DFT results

CdCsN3O6 in R3, neutral N self-interstitial, relative to the pure elements, supercell of 33 atoms
functional: GGA-PBEsol
ΔEf: 2.30 eV

RuSrGe3 in P63/mmc, neutral vacant Sr site, relative to the pure elements, supercell of 30 atoms
functional: r²SCAN
ΔEf: 3.02 eV

Pb3CdTe4 in R-3m, neutral Cd-on-Te antisite (next to 3 Cd and 3 Pb), 32-atom cell, from the pure elements
functional: GGA-PBEsol
ΔEf: 1.75 eV

Al7Ga5 in C2/m, neutral Ga-on-Al antisite defect (next to 7 Al and 5 Ga), 36-atom supercell, Al-rich conditions
functional: PET-OMAD-S (machine-learned potential)
ΔEf: -0.04 eV

AlInPAs in R3m, neutral Al-on-P antisite defect (next to 1 Al and 3 In), relative to the pure elements, supercell of 32 atoms
functional: GGA-PBEsol
remark: doubtful
ΔEf: 2.82 eV

Cs3SO4F in P-43m, neutral O self-interstitial, relative to the pure elements, supercell of 36 atoms
functional: r2SCAN+rVV10
remark: doubtful: it includes the strain energy of another functional's geometry
ΔEf: 2.99 eV

CsAu3S2 in P-3m1, neutral Cs vacancy, 36-atom cell, from the pure elements
functional: r²SCAN
remark: doubtful
ΔEf: 3.85 eV

Ga6PAs5 in C2, neutral Cu in an interstitial position, relative to the pure elements, supercell of 36 atoms
functional: PET-OMAD-S (machine-learned potential)
ΔEf: 1.31 eV

CuP2 in P21/c, neutral Cu-on-P antisite (5-fold site), 24-atom cell, Cu-rich
functional: GGA-PBEsol
ΔEf: 1.86 eV

ordered Ge0.5Si3.5C in R3m, neutral vacant Si site (site 2 of 7), relative to the pure elements, supercell of 30 atoms
functional: PET-OMat-S (machine-learned potential)
ΔEf: 1.65 eV

AuCu2Zn in P4/mmm, neutral Cu-on-Zn antisite, 32-atom cell, from the pure elements
functional: r2SCAN+SOC
ΔEf: 0.32 eV

IrLa6O12 in R-3, neutral vacant O site (next to 4 La), relative to the pure elements, supercell of 38 atoms
functional: GGA-PBEsol
ΔEf: 2.67 eV

Ni4LaCaGe2 in P-6m2, neutral La self-interstitial, relative to the pure elements, supercell of 32 atoms
functional: GGA-PBEsol
ΔEf: 1.37 eV

WTiB2 in Pmc21, neutral B self-interstitial, relative to the pure elements, supercell of 32 atoms
functional: LDA
remark: doubtful: it includes the strain energy of another functional's geometry
ΔEf: 3.23 eV

YHf3N4 in P63/mmc, neutral Hf vacancy (site 1 of 2), 48-atom cell, from the pure elements
functional: MACE-MPA-0 (machine-learned potential)
ΔEf: 2.18 eV

Sn2Sr6O in P21/c, neutral vacant Sr site (site 2 of 3), relative to the pure elements, supercell of 36 atoms
functional: r²SCAN
remark: doubtful
ΔEf: 0.59 eV